First-principles data

We ran r2SCAN+rVV10 on TlBi (space group P21/m) and found that its total magnetic moment per atom is 0.00 μ_B/atom.
We ran DFT-r2SCAN on Ti3ON(2-1-16) surface (space group R-3) and found that its surface energy per unit area is 2.21 J/m2.
We ran DFT-HSE06 on InTa3O8 (space group Cm) and found that its formation energy from the elements is -2.59 eV per atom.
When Sr2Ge (distrontium germanide) (space group Fm-3m) (temperature: 600) is calculated with DFT-r2SCAN, the r2SCAN BTE lattice thermal conductivity along c at 600 K is 1.77 W/(m K).
We ran DFT-r2SCAN on MgAl3As3Te (space group Pmn21) and found that its calculated density is 3.74 g/cc, its decomposition energy (negative if stable) is 84 meV/atom and its energy of cohesion is 3.57 eV per atom.
We ran DFT-r2SCAN on Na6NiSi2 (space group P-3m1) and found that its calculated band-gap energy is 0.00 eV.
We ran DFT-r2SCAN on AlAsO3 (aluminum arsenite) (space group R-3) and found that its shear modulus of elasticity is 31 GPa and its elastic modulus is 74 GPa.
We ran HSEsol on VWO4 (space group P2/c) and found that its calculated Eg (direct) is 1.48 eV, its calculated density is 7.64 g/cc and its decomposition energy (negative if stable) is 66 meV/atom.
When Hf3ZrO8 (space group P1) is calculated with r2SCAN, of the electrons alone, at long wavelengths, the optical anisotropy Δn is 0.056 and the refractive index is 2.188.
We ran r2SCAN+rVV10 on ZnGa4Sb4Te (space group P1) and found that its total magnetic moment per atom is 0.00 μ_B/atom.
We ran DFT-HSE06 on CaMg5Bi4 (space group P-3m1) (temperature: 300) and found that its c-axis κl at T = 300 K obtained by solving the BTE at the HSE06 level is 1.27 W/(m K).
We ran DFT-r2SCAN on RuVO4 (space group Pc) and found that its bulk modulus K is 230 GPa.
When BeWOF4 (space group P4/n) (temperature: 300) is calculated with Boltzmann equation in PET-OMat, on a structure that the potential relaxed and DFT didn't, the relative weight of the Wigner coherence term in κ_lat at 300 K (BTE with an ML interatomic potential) is 9.00 %, the four-phonon scattering fraction for heat-carrying phonons at 300 K (BTE, MLIP) is 21.6 %, the MLIP-BTE mean free path Λ50 at 50% thermal conductivity accumulation at 300 K is 13.4 nm, the phonon thermal conductivity along a at 300 K from the BTE with MLIP force constants is 3.79 W/(m K), the lattice contribution to the thermal conductivity along b at 300 K (Boltzmann transport, ML interatomic potential) is 3.79 W/(m K) and the MLIP-based BTE lattice thermal conductivity along c at 300 K is 5.58 W/(m K).
We ran HSE06+D3 on GaSnS3 (space group P-3m1) and found that its total magnetic moment per atom is 0.00 μ_B/atom.
We ran DFT-r2SCAN on Cs3NdSb2O6 (space group P-3m1) and found that its calculated density is 5.27 g/cc and its decomposition energy (negative if stable) is -36 meV/atom.
We ran DFT-r2SCAN on ScB3 (space group P6/mmm) and found that its transport spin polarization (negative if minority spins dominate) is 0.00 %, its ωp,min over all directions is 2.81 eV, its largest principal value of the plasma frequency tensor is 3.48 eV, its product of bulk resistivity and electron mean free path is 19.8 10⁻¹⁶ Ω m², its resistivity–mean free path product along the most favorable axis is 18.3 10⁻¹⁶ Ω m² and its resistivity times electron mean free path along the axis where the product is largest is 23.8 10⁻¹⁶ Ω m².